Computed values

PbCd2SnSe4 (Pmm2) by HSE06 → computed band gap 0.4 eV
CoCuBi (F-43m) by HSEsol → computed band gap 0.0 eV
IrGe (P2_1/c) by r2SCAN+D3(BJ) → density of states within about 0.2 eV of the Fermi energy 0.121 states/eV per atom
Sc4In3S (Cmmm) by HSE06 → computed band gap 0.0 eV